DFT results

Compound & Symmetry & Functional & Valence-band separation Ev1 − Ev2 within the VBM spin channel [eV] \\
\hline
lithium manganese sulfide (Li2MnS3) & C2/m, #12 & r²SCAN & 0.01 \\